First-principles data

AuAgCs2Cl6 (space group C2221) by r2SCAN+rVV10 => volumetric mass density 4.30 g/cm³, energy above the convex hull of competing phases 126 meV per atom, crystal binding energy relative to isolated atoms 2.90 eV/atom
Cs3LaF6 (space group P-31c) by DFT-HSE06 => calculated smallest valence-to-conduction band separation at the same k-point 7.73 eV
W3As2O12 (space group P31m) by DFT-PBE => E_form -1.86 eV/atom
Ba3La2Cu4O11 (space group I4mm) by DFT-r2SCAN => magnetic moment per atom 0.00 μB/atom
VTiCs2Br6 (space group P-3m1) by r2SCAN+U+rVV10 => V/N 31.8 Å^3/atom
SrVN2 (space group P4/nmm) by DFT-r2SCAN => volumetric mass density 4.97 g/cm³
U5C2PS2 (space group R3m) by DFT-r2SCAN (remark: the magnetic order is undecided) => maximum magnetic moment on an individual atom 2.13 μ_B, saturation magnetization 0.15 T, spin polarization ratio at the Fermi energy (absolute value) 22 %, min(E_non-FM) − EFM -11 meV per magnetic atom
Mn2HgO4 (space group I41/a) by r2SCAN+U => calculated energy gap 0.65 eV